Ba₂AuO₂I (R-3m) by DFT-r2SCAN (remark: doubtful) → hole mass (harmonic mean over directions) 4.598 m_e
C₄H₄N₈ (P2₁/c) by r2SCAN+D3(BJ) (remark: doubtful) → hole mass (harmonic mean over directions) 3.192 m_e
thoreaulite (Ta₂SnO₆), -3% biaxial strain in the (010) plane by GLLB-SC → hole mass (harmonic mean over directions) 1.169 m_e
C₄H₅N₃O₂ (P1) by r2SCAN+D3(BJ)-ATM → hole mass (harmonic mean over directions) 1.603 m_e